Simulation summary

r2SCAN+U predicts that GaMoF6 (R-3) has a number of electrons in occupied 2p states per F atom of 5.6 and an occupied F 2p band centre relative to the VBM of -4.27 eV. r2SCAN+U gives Ni2O(BO3) (Pnma) a number of electrons in occupied 3d states per Ni atom of 8.1, an occupied Ni 3d band centre relative to the VBM of -3.00 eV, a number of electrons in occupied 2p states per B atom of 1.0, an occupied B 2p band centre relative to the VBM of -5.43 eV, a number of electrons in occupied 2p states per O atom of 5.0 and an occupied O 2p band centre relative to the VBM of -3.80 eV. r2SCAN+rVV10 predicts that Hg4Te3Se (Pmn21) has a number of electrons in occupied 4p states per Se atom of 5.0 and an EF-referenced center of mass of the occupied Se 4p partial DOS of -2.83 eV. r2SCAN+rVV10 gives Ba3FeUS6 (R-3c) a number of electrons in occupied 5p states per Ba atom of 6.0, an occupied Ba 5p band centre relative to the VBM of -13.09 eV, a number of electrons in occupied 3d states per Fe atom of 6.3, an occupied Fe 3d band centre relative to the VBM of -3.53 eV, a number of electrons in occupied 6d states per U atom of 2.5 and a number of electrons in occupied 5f states per U atom of 2.9.